Simulation summary

* diffusion of the pair of substitutional Cl and a vacancy on Si sites along the (110) twin boundary in MnP-type NiSi: RPBE (remark: not checked against measurements) segregation energy from the same defect in bulk NiSi (negative if bound) -1.14 eV
* diffusion of the Ni vacancy along the coincidence interface of Pnma NiSi(010) with Ta-terminated WC-type TaN(0001), near-coincidence 5:19 cell, rotated through 7.4°, TaN layer under 3.5% and -3% in-plane strain: DFT (PBEsol) (remark: the same calculation in r2SCAN missed its lab check; an idealized interface) segregation energy from the same defect in bulk NiSi (negative if bound) -1.03 eV